Calculated properties

HfZrS2Se2 in P-3m1 / PBE+D3(BJ) / volume: 23 Å³/atom
ordered Hf0.75Zr0.25O2 in P4/mmm / GW (G0W0 from PBE) / computed smallest direct gap: 4.974 eV
Zr4AgCu in C2/m, under biaxial strain of +0.75% in the (010) plane / MACE-MPA-0 (machine-learned potential) / volume: 21 Å³/atom
SiZr2GeO8 in Pmm2, at 1 GPa / PBE+D3(BJ) / lattice constant a: 3.213 Å / lattice constant b: 3.564 Å / lattice constant c: 10.99 Å / density: 5.426 g/cm³ / mean distance to the nearest neighbour: 1.913 Å / shortest distance from Zr to its first shell of neighbours: 1.958 Å
PtNiGeSi in Pm, at 10 GPa / SCAN / density of states within about 0.2 eV of the Fermi level: 0.296 states/eV per atom
HgCd2S2Se in P3m1 / PBEsol (remark: doubtful) / shear modulus (Hill average): 15.06 GPa / Young's modulus (Hill average): 41.56 GPa / elastic constant C11: 82.58 GPa / elastic constant C12: 48.35 GPa / elastic constant C13: 41.84 GPa / elastic constant C33: 89.47 GPa
baddeleyite TiO2, at 12 GPa / HSE06 / computed smallest direct gap: 3.878 eV [observed: TiO2 (anatase, I41/amd) at ambient pressure: smallest direct gap 3.5 eV]
ZnSnO3 in Pnma / PBE / density: 6.698 g/cm³ / mean distance to the nearest neighbour: 2.042 Å / lattice constant a: 5.389 Å / lattice constant b: 7.941 Å / lattice constant c: 5.379 Å / shortest distance from Sn to another atom: 2.060 Å
NaLiIn2Se4 in C222_1 / r²SCAN / computed smallest direct gap: 1.971 eV
ordered Mg0.5Cd0.5Te in P-4m2, +1.2% strain applied along the [001] axis / PBE+D3(BJ) / energy relative to the unstrained cell: 0.360 meV/atom / uniaxial stress, positive in tension: 0.278 GPa
Ba3SrZr2Hf2O12 in I4mm / PBEsol / density: 7.117 g/cm³ / mean distance to the nearest neighbour: 2.243 Å / lattice constant a: 5.878 Å / lattice constant c: 16.62 Å / mean distance from the Hf site to its 6 nearest neighbours: 2.075 Å
NaKNb2O6 in R3 / PBE (remark: doubtful) / hole mass (harmonic mean over directions): 1.878 m_e